Calculated properties

When nickel disilicide (100) [I4/mcm] (5.5 Å thick layer) is calculated with GGA-PBE, the density of states N(E) averaged over approximately EF ± 0.2 eV is 0.287 states/eV per atom.
When a freestanding sheet of 2H-tantalum disulfide (3 ML) is calculated with r²SCAN, the density of states N(E) averaged over approximately EF ± 0.2 eV is 0.721 states/eV per atom.
We ran r²SCAN on CoCu [R3̄m] and found that its density of states N(E) averaged over approximately EF ± 0.2 eV is 0.522 states/eV per atom, its ⟨vF⟩ is 5.319 10⁵ m/s, its spin polarization around the Fermi energy is -47.69 % and its maximum local spin moment is 1.911 μ_B.
We ran GGA-PBEsol on a (110) film of HfCd (about 9 Å thick ({100} on the underlying cubic axes)) and found that its density of states N(E) averaged over approximately EF ± 0.2 eV is 0.791 states/eV per atom.
We ran WC on Au₃Cd [Pm3̄m] and found that its density of states N(E) averaged over approximately EF ± 0.2 eV is 0.324 states/eV per atom.
When CsCl-type AgSc is calculated with PBE+SOC, the density of states N(E) averaged over approximately EF ± 0.2 eV is 0.839 states/eV per atom and the ⟨vF⟩ is 4.294 10⁵ m/s.
When HfN₃Zr₂ (110) [I4/mmm] (9.2 Å thick layer) is calculated with rev-vdW-DF2, the density of states N(E) averaged over approximately EF ± 0.2 eV is 0.387 states/eV per atom.
When VWCN [R3m] is calculated with r²SCAN, the density of states N(E) averaged over approximately EF ± 0.2 eV is 0.438 states/eV per atom and the ⟨vF⟩ is 4.536 10⁵ m/s.